DFT results

Q: What does HSE06 give for Mo(i)[0] in monoclinic TaWMo2Se8 (space group Cm, no. 8) (24-atom cell, from the pure elements) (remark: doubtful: it includes the strain energy of another functional's geometry)?
A: The formation enthalpy is 1.30 eV.

Task: estimate the PET-OMat-S (machine-learned potential) result for Mo(Se)[0] (site 2 of 5) in a sheet of NbMo4SSe9 (30-atom cell, from the pure elements).
Answer: formation enthalpy 4.68 eV

Task: estimate the PBEsol result for La(Cu)[0] in orthorhombic La3Cu (space group Imm2, no. 44) (36-atom cell, La-rich).
Answer: formation enthalpy 0.59 eV

Task: estimate the PET-OMat-S+D3(BJ) (machine-learned potential) result for Te(i)[0] in monoclinic TeSe2 (space group C2, no. 5) (24-atom cell, Te-rich).
Answer: formation enthalpy 2.03 eV

Task: estimate the rVV10 result for a neutral Pt vacancy (6-fold site) in Pt2BiSe3 (space group R-3m) (48-atom cell, from the pure elements).
Answer: formation enthalpy 1.06 eV

Task: estimate the WC result for V(Ge)[0] (site 3 of 4) in monoclinic ordered Sn0.3125Ge0.25Si0.4375 (space group Pm, no. 6) (32-atom cell, from the pure elements) (remark: doubtful: it includes the strain energy of another functional's geometry).
Answer: formation enthalpy 0.31 eV

Task: estimate the PET-OMAD-S (machine-learned potential) result for V(Zn)[0] in triclinic Cs2SnZn2Te4 (space group P-1, no. 2) (27-atom cell, from the pure elements).
Answer: formation enthalpy 1.06 eV

Task: estimate the optB86b-vdW result for V(Al)[0] (site 7 of 7) in rhombohedral InAl7P2As6 (space group R3m, no. 160) (48-atom cell, from the pure elements) (remark: doubtful: it includes the strain energy of another functional's geometry).
Answer: formation enthalpy 3.93 eV

Q: What does PBEsol give for Y(i)[0] in hexagonal Y3InN2 (space group P6_3/mmc, no. 194) (36-atom cell, from the pure elements)?
A: The formation enthalpy is 1.15 eV.

Q: What does MACE-MPA-0+D3(BJ) (machine-learned potential) give for V(Sn)[0] (site 4 of 5) in monoclinic Mg3Sn5O8 (space group Pm, no. 6) (32-atom cell, from the pure elements)?
A: The formation enthalpy is 1.40 eV.

Q: What does r²SCAN give for V(B)[0] in hexagonal Hf3B2Bi (space group P6_3/mmc, no. 194) (36-atom cell, from the pure elements)?
A: The formation enthalpy is 1.68 eV.

Task: estimate the PET-OMAD-S (machine-learned potential) result for V(Sc)[0] in tetragonal Sc2RhGa8 (space group P4/mmm, no. 123) (33-atom cell, from the pure elements).
Answer: formation enthalpy 2.51 eV

Task: estimate the rVV10 result for V(Al)[0] (site 2 of 2) in orthorhombic UNi2Al3 (space group Cmmm, no. 65) (36-atom cell, from the pure elements) (remark: doubtful: it includes the strain energy of another functional's geometry).
Answer: formation enthalpy 2.17 eV

Task: estimate the r2SCAN+rVV10 result for O(i)[0] in monoclinic MgTa3Fe8 (space group Cm, no. 8) (36-atom cell, from the pure elements) (remark: doubtful: it includes the strain energy of another functional's geometry).
Answer: formation enthalpy -1.55 eV

Task: estimate the HSE06 result for Ge(P)[0] in tetragonal BaGeP2 (space group I-42d, no. 122) (32-atom cell, from the pure elements) (remark: doubtful: it includes the strain energy of another functional's geometry).
Answer: formation enthalpy 1.60 eV

Q: What does HSE06 give for Ca(Ga)[0] in tetragonal CaIn6Ga (space group P4/mmm, no. 123) (32-atom cell, from the pure elements) (remark: doubtful: it includes the strain energy of another functional's geometry)?
A: The formation enthalpy is -1.24 eV.

Task: estimate the vdW-DF3-opt1 result for V(Sb)[0] (next to 2 Y) in monoclinic Ba3YSb3 (space group C2/c, no. 15) (28-atom cell, from the pure elements) (remark: doubtful: it includes the strain energy of another functional's geometry).
Answer: formation enthalpy 3.54 eV

Task: estimate the N12 result for Se(Co)[0] in a sheet of CoPtSe4 (36-atom cell, from the pure elements).
Answer: formation enthalpy 1.33 eV

Task: estimate the PBEsol result for V(Nb)[0] (site 1 of 2) in rhombohedral Hf2Nb2TiC5 (space group R3m, no. 160) (40-atom cell, from the pure elements).
Answer: formation enthalpy 7.48 eV

Q: What does r2SCAN+SOC give for Ag(i)[0] in tetragonal Sr2Ag4In3Al (space group P-4m2, no. 115) (30-atom cell, from the pure elements) (remark: doubtful: it includes the strain energy of another functional's geometry)?
A: The formation enthalpy is 1.05 eV.

Q: What does PBEsol give for V(Zn)[0] (site 2 of 3) in rhombohedral Be3CdZn3S7 (space group R3m, no. 160) (42-atom cell, from the pure elements)?
A: The formation enthalpy is 3.82 eV.

Task: estimate the r2SCAN+rVV10 result for V(Cd)[0] (next to 4 S) in trigonal Cd3S2Te (space group P3m1, no. 156) (24-atom cell, from the pure elements) (remark: doubtful).
Answer: formation enthalpy 3.47 eV

Q: What does HSE06 give for V(Te)[0] (site 2 of 2) in rhombohedral La8PtAs3Te4 (space group R-3m, no. 166) (32-atom cell, from the pure elements) (remark: doubtful: it includes the strain energy of another functional's geometry)?
A: The formation enthalpy is 4.24 eV.

Task: estimate the r2SCAN+rVV10 result for Pd(Pt)[0] (site 2 of 5) in tetragonal MnPt14Pd (space group P4/mmm, no. 123) (32-atom cell, from the pure elements).
Answer: formation enthalpy -0.27 eV

Q: What does optB88-vdW give for V(O)[0] (site 5 of 7) in triclinic Mg2Nb2O7 (space group P-1, no. 2) (44-atom cell, from the pure elements) (remark: doubtful: it includes the strain energy of another functional's geometry)?
A: The formation enthalpy is 5.92 eV.

Task: estimate the HSE06 result for V(Pb)[0] (site 1 of 4) in tetragonal Pb7SnS8 (space group P4/mmm, no. 123) (32-atom cell, from the pure elements) (remark: doubtful: a reported test of magnetic order or of stability may not show what is said of it).
Answer: formation enthalpy 2.60 eV

Q: What does r²SCAN give for Mo(i)[0] in orthorhombic MoCoGe4 (space group Pmc2_1, no. 26) (24-atom cell, from the pure elements)?
A: The formation enthalpy is 3.17 eV.

Task: estimate the MACE-MPA-0 (machine-learned potential) result for Cl(As)[0] (site 1 of 2) in monoclinic Ba4As2ClI (space group P2/m, no. 10) (32-atom cell, from the pure elements).
Answer: formation enthalpy -1.13 eV

Task: estimate the LDA result for O(i)[0] in tetragonal Zr5Cu3 (space group P4/mmm, no. 123) (32-atom cell, Zr-rich) (remark: doubtful: it includes the strain energy of another functional's geometry).
Answer: formation enthalpy -5.70 eV

Task: estimate the LDA result for V(Te)[0] (site 3 of 3) in triclinic Pb2Cd6Se5Te3 (space group P1, no. 1) (32-atom cell, from the pure elements) (remark: doubtful: it includes the strain energy of another functional's geometry).
Answer: formation enthalpy 2.66 eV

Q: What does r2SCAN+rVV10 give for a neutral Pd vacancy (site 3 of 4) in MnPd9Ga2 (space group P4/mmm) (48-atom cell, from the pure elements) (remark: not the ground state; doubtful: it includes the strain energy of another functional's geometry)?
A: The formation enthalpy is 1.20 eV.

Q: What does r²SCAN give for a neutral V-on-Fe antisite in VRuFePt (space group Pmmm) (32-atom cell, from the pure elements) (remark: doubtful)?
A: The formation enthalpy is -0.62 eV.